compound; functional; remark; result
Fm-3m Ir(111) on Pmmn Cu3Sn(100); r2SCAN+rVV10; -; "work of separation 4.21 J/m²; closest atomic contact across the interface 2.64 Å; contact potential 0.862 eV"
Ni(110) [Fm3̄m] grown on FeB(110) [Pnma]; r2SCAN+rVV10; -; "work of separation 4.95 J/m²; closest atomic contact across the interface 1.90 Å; contact potential -0.522 eV"
CaSb₂O₆(101̄1) [P3̄1m] grown on MgB₉N(101̄1) [R3̄m]; r2SCAN+rVV10; -; "work of separation 2.87 J/m²; closest atomic contact across the interface 1.42 Å; interfacial dipole shift 0.212 eV"
Y₅Si₃(0001) [P6₃/mcm] grown on Ti₂AlC(0001) [P6₃/mmc]; r2SCAN+rVV10; -; "work of separation 3.38 J/m²; closest atomic contact across the interface 2.61 Å; contact potential -1.44 eV"
Fm-3m MgO(100) on I41/amd ScPO4(110); r2SCAN+rVV10; -; "work of separation 0.663 J/m²; closest atomic contact across the interface 2.13 Å; interfacial dipole shift -1.22 eV"
Ta(110) [Im3̄m] grown on FeCo(110) [Pm3̄m]; r2SCAN+rVV10; -; "work of separation 5.24 J/m²; closest atomic contact across the interface 2.60 Å; contact potential -0.0117 eV"
Fm-3m LiI(111) on Pnma MgB4(100); r2SCAN+rVV10; -; "work of separation 0.606 J/m²; closest atomic contact across the interface 2.33 Å; interfacial dipole shift -0.176 eV"
HgF₂(100) [Fm3̄m] grown on InVO₄(011) [Cmcm]; r2SCAN+rVV10; -; "work of separation 1.47 J/m²; closest atomic contact across the interface 2.08 Å; interfacial dipole shift 0.109 eV"
NbC(100) [Fm3̄m] grown on PtGe(001) [Pnma]; r2SCAN+rVV10; -; "work of separation 1.68 J/m²; closest atomic contact across the interface 2.02 Å; contact potential -1.10 eV"
CuAl₂(101) [I4/mcm] grown on RuSb₂(010) [Pnnm]; r2SCAN+rVV10; this method failed a lab check: work of separation; work of separation 1.76 J/m²
Nb₂AlC(101̄0) [P6₃/mmc] grown on Fe₃Al₂Si₃(001) [P1̄]; r2SCAN+rVV10; this method failed a lab check: work of separation; work of separation 3.45 J/m²
Fm-3m MgO(100) on Pnma LaYO3(100); r2SCAN+rVV10; -; "work of separation 0.863 J/m²; closest atomic contact across the interface 2.07 Å; interfacial dipole shift -0.0375 eV"
TiS₃(101) [P2₁/m] grown on In₂O₃(100) [Ia3̄], coincidence cell 2; r2SCAN+rVV10; -; "work of separation 0.785 J/m²; closest atomic contact across the interface 1.94 Å; interfacial dipole shift -0.548 eV"
Au(111) [Fm3̄m] grown on KI(100) [Fm3̄m]; r2SCAN+rVV10; this method failed a lab check: work of separation; work of separation 0.484 J/m²
NaBr(100) [Fm3̄m] grown on Ag₃PS₄(100) [Pmn2₁]; r2SCAN+rVV10; -; "work of separation 0.276 J/m²; closest atomic contact across the interface 2.68 Å; interfacial dipole shift -0.670 eV"
LaS(100) [Fm3̄m] grown on NbPd₃(001) [I4/mmm]; r2SCAN+rVV10; -; "work of separation 2.03 J/m²; closest atomic contact across the interface 2.60 Å; contact potential -2.38 eV"
NaCl(100) [Fm3̄m] grown on Sc₂Se₃(001) [Fddd], coincidence cell 2; r2SCAN+rVV10; -; "work of separation 0.347 J/m²; closest atomic contact across the interface 2.64 Å; interfacial dipole shift -1.38 eV"
GeO₂(100) [P4₂/mnm] grown on CuInSe₂(101) [I4̄2d], coincidence cell 2; r2SCAN+rVV10; -; "work of separation 0.317 J/m²; closest atomic contact across the interface 2.26 Å; interfacial dipole shift 0.640 eV"
CaF₂(111) [Fm3̄m] grown on BaSe(100) [Fm3̄m]; r2SCAN+rVV10; -; "work of separation 0.393 J/m²; closest atomic contact across the interface 2.69 Å; interfacial dipole shift 0.00320 eV"
N-terminated ε-TaN-structured TaN(112̄1) with a CuZn(110) overlayer; r2SCAN+rVV10; -; "work of separation 2.10 J/m²; work of adhesion (capped at twice the metal surface energy) 2.10 J/m²; Young's contact angle 72.6 °; interfacial distance 1.27 Å"
Cu(111) [Fm3̄m] grown on Hf(0001) [P6₃/mmc], coincidence cell 4; r2SCAN+rVV10; -; "work of separation 4.00 J/m²; closest atomic contact across the interface 2.58 Å; contact potential 0.460 eV"
Xe(110) [Fm3̄m] grown on SrIn₂P₂(0001) [P6₃/mmc]; r2SCAN+rVV10; -; "work of separation 0.176 J/m²; closest atomic contact across the interface 3.43 Å; interfacial dipole shift -0.599 eV"
Y₂SiO₅(201̄) [C2/c] grown on InVO₄(010) [Cmcm]; r2SCAN+rVV10; -; "work of separation 1.28 J/m²; closest atomic contact across the interface 1.84 Å; interfacial dipole shift -1.49 eV"
HfN(100) [Fm3̄m] grown on TiRu(100) [Pm3̄m], coincidence cell 2; r2SCAN+rVV10; -; "work of separation 5.82 J/m²; closest atomic contact across the interface 2.19 Å; contact potential -1.66 eV"
K₃Sb(0001) [P6₃/mmc] grown on Ba₄Ta₂O₉(0001) [P6₃/m]; r2SCAN+rVV10; -; "work of separation 1.03 J/m²; closest atomic contact across the interface 2.62 Å; interfacial dipole shift 0.579 eV"
TaN(101̄1) [P6̄m2] grown on BiTi₈O₇(010) [Cmmm]; r2SCAN+rVV10; -; "work of separation 3.45 J/m²; closest atomic contact across the interface 2.20 Å; contact potential 0.843 eV"
ScAl₃N₄(010) [Cm] [wurtzite (11-20)] grown on Nb₂O₅(100) [C2/c]; r2SCAN+rVV10; -; "work of separation 2.60 J/m²; closest atomic contact across the interface 1.83 Å; interfacial dipole shift -2.03 eV"
Fddd Ag2SO4(011) on P4/nmm LaOF(100); r2SCAN+rVV10; -; "work of separation 1.19 J/m²; closest atomic contact across the interface 2.06 Å; interfacial dipole shift 1.99 eV"
SnO2-terminated BaSnO₃(001) with a Ni(001) overlayer; r2SCAN+rVV10; this method failed a lab check: a work of adhesion's change between two substrates; "work of separation 2.26 J/m²; work of adhesion (capped at twice the metal surface energy) 2.26 J/m²; Young's contact angle 103 °"
AlN(112̄0) [P6₃mc] grown on GaPO₄(101̄0) [P3₁21]; r2SCAN+rVV10; -; "work of separation 1.52 J/m²; closest atomic contact across the interface 1.70 Å; interfacial dipole shift -1.85 eV"
YGe₃(010) [Cmcm] grown on CaS(100) [Fm3̄m]; r2SCAN+rVV10; this method failed a lab check: work of separation; work of separation 1.55 J/m²
ZrN(100) [Fm3̄m] grown on KF(100) [Fm3̄m]; r2SCAN+rVV10; this method failed a lab check: work of separation; work of separation 0.407 J/m²